First-principles data

We ran HSE06 on CuMn3O4 (Fmmm) and found that its calculated E_g is 0.0 eV.